Simulation summary

At the rev-vdW-DF2//r2SCAN+rVV10 level, the reaction AlCl2* + F* + HCl(g) → AlCl3* + HF(g) at the added Al atom (originally bonded to 5 F) on α-AlF₃(011̄2) decorated with a single added AlF₃ unit (surface area of 1.92 nm² per cell) (remark: not checked against measurements; a state may be metastable) shows a reaction energy of the ligand's uptake of 0.48 eV.